* TlCuRh2Se4 (R3m), ion: Cu, by: vacancy: the learned potential PET-MAD (on structures that it relaxed and DFT didn't) activation energy for Cu vacancy hopping (machine-learned force field) 0.48 eV
* CuMo3S4 (P-1), ion: Cu, by: vacancy: the learned potential PET-MAD (on structures that it relaxed and DFT didn't) activation energy for Cu vacancy hopping (machine-learned force field) 0.25 eV, ML-potential V_Cu diffusion barrier E_mig for transport in all three directions 0.31 eV